Computed values

* interstitial H in amorphous Ga-Zn oxide (Ga:Zn = 2:1), 168-atom sample no. 8: HISS (remark: a learned potential made the glass; not checked against measurements; corrected for the glass's own relaxation) energy below the CB edge at which the formation energies of the most stable +1 site and the most stable -1 site cross (hydride only for charge -1) 0.24 eV
* missing oxygen atom in amorphous In-Ga oxide with an In-to-Ga atomic ratio of 2:1, average of 4 sites, O surrounded by 2 In + 2 Ga: HSE06 (remark: a learned potential made the glass; not checked against measurements; the RPA puts such levels lower in energy; some of its traps are shallow in r2SCAN, and may ionise in a larger cell; leaves out sites that trap nothing; at some sites another trap is over 1 eV lower) trap depth of ε(+2/0) below the CBM, no hop between the two charge states -0.32 eV
* interstitial O in amorphous In-Ga-Zn-O with an In:Ga:Zn atomic ratio of 1:1:4, site whose q = 0 optimized structure is a peroxide, cation distances 2.00 Å (Zn) and 2.20 Å (In) for one O, 1.97 and 1.99 Å (both Zn) for the other: DD-PBE0 (remark: a learned potential made the glass; not checked against measurements, and a related check on crystals missed; one site in one model; includes a lasting rearrangement of the glass) transition level (0/-2) below E_c 1.35 eV, transition level (0/-2) above E_v 1.95 eV
* extra H atom placed interstitially in amorphous In-Ga-Sn-Zn oxide with In:Ga:Sn:Zn = 2:1:1:2, N = 145 atoms, sample 1: r2SCAN (remark: a learned potential made the glass; not checked against measurements; the RPA puts such levels lower in energy; the trap may ionise in a larger cell) +1/-1 transition level depth below the conduction band edge, from the global-minimum site of each charge state -1.04 eV
* substitutional Cl at the O site in a-InGaZnO with In:Ga:Zn = 2:1:1, 3-fold O site, pre-defect distances 1.83/1.84 Å to Ga and 2.03 Å to Zn: DD-PBE0 (remark: a learned potential made the glass; not checked against measurements; one site in one model; one of its charges may have a lower form) transition level (+1/-1) below E_c -0.55 eV
* an O vacancy in amorphous In-Ti oxide (In:Ti = 5:1), mean over 5 sites with 4 In around the O site: HSE06 (remark: a learned potential made the glass; not checked against measurements; the RPA puts such levels lower in energy; single trapped electrons weren't searched, and may be lower in hybrids; leaves out sites that trap nothing; some of its traps are shallow in r2SCAN, and may ionise in a larger cell) transition level (+2/0) below E_c -0.37 eV, energy separation E_C − E_T for the +2/0 transition, each charge state having made any downhill hop -0.49 eV
* Cl-doped amorphous Ga-Zn-O (one Cl_O, Ga:Zn = 1:1), 3-fold O site, pre-defect distances 1.85/1.89 Å to Ga and 1.97 Å to Zn: r2SCAN (remark: a learned potential made the glass; not checked against measurements; one site in one model; one of its charges may have a lower form; includes a lasting rearrangement of the glass) transition level (+1/-1) below E_c -0.52 eV
* Cl_O defect in amorphous Ga₂O₃, O site, d(Ga–O) = 1.90, 1.90, 1.98 Å in the defect-free cell: HSE06 (remark: a learned potential made the glass; not checked against measurements; one site in one model; one of its charges may have a lower form) transition level (+1/-1) below E_c -0.26 eV
* Cl-doped amorphous In-Ga-O (one Cl_O, In:Ga = 1:5), site-averaged value: r2SCAN (remark: a learned potential made the glass; not checked against measurements; some of its traps are shallow in r2SCAN, and may ionise in a larger cell) transition level (+1/-1) below E_c -0.74 eV
* amorphous gallium zinc oxide (Ga:Zn = 1:2 in atomic ratio) with interstitial oxygen, where the defect of charge 0 is a peroxide species, first O coordinated to Ga at 1.89 Å and Zn at 1.98 Å, second to Zn at 1.96 and 1.98 Å: HSE06 (relaxed in HSE06) (remark: a learned potential made the glass; not checked against measurements, and a related check on crystals missed; one site in one model; includes a lasting rearrangement of the glass; a lower form of another sort isn't counted) double acceptor level (-1/-2) below E_c 1.85 eV, double acceptor level (-1/-2) above E_v 1.10 eV
* P on N's site beside a vacancy of N in free-standing monolayer h-BN: dielectric-dependent range-separated hybrid r2SCAN (remark: the conduction band edge is a weakly bound state; such values missed their lab check) donor level (+1/0) below E_c 4.83 eV, acceptor level (0/-1) below E_c 2.41 eV
* interstitial H in amorphous In-Si-Zn-O with an In:Si:Zn atomic ratio of 3:1:2, mean over samples: r2SCAN (remark: a learned potential made the glass; not checked against measurements; the RPA puts such levels lower in energy) energy below the CB edge at which the formation energies of the most stable +1 site and the most stable -1 site cross (hydride only for charge -1) -0.90 eV